DFT results

* Bi₂AuY (P4/mmm), neutral Au_Y center, supercell size: 32 atoms: vdW-DF-cx density of electronic states g(E) within roughly 0.4 eV on either side of the Fermi level 0.495 states/eV per atom
* Ta3B2 (P4/mbm): LDA density of electronic states g(E) within roughly 0.4 eV on either side of the Fermi level 0.291 states/eV per atom
* AlIn₂ScN₄ (Amm2), Ti_Sc center, 1 in every 4 substituted: vdW-DF3-opt1 calculated largest energy gap near the Fermi level 1.264 eV, calculated occupied-unoccupied gap 0.000 eV
* Al₃Ga₂In₂As₇ (Cm), neutral V_As center (site 2 of 7), supercell size: 56 atoms: r2SCAN+D3(BJ) (remark: doubtful: the moment doesn't fit the electron count, so bands are partly filled on this k-mesh) calculated occupied-unoccupied gap 0.000 eV
* Ga₆PSb₅ (C2): PET-OMat-S (machine-learned potential) mean atomic volume 28.3 Å³/atom
* WMo3S3Te5 (Pm), neutral Mo vacancy (site 3 of 3), 24-atom cell, from the pure elements: r2SCAN+rVV10 ΔEf 4.09 eV
* CuPdSr₂As₄ (Amm2), (010) surface plane, film thickness 11.0 Å: r²SCAN surface formation energy 0.87 J/m^2
* BaCaMgZn (F-43m), neutral Mg-on-Ca antisite, 32-atom cell, from the pure elements: PBEsol ΔEf 0.36 eV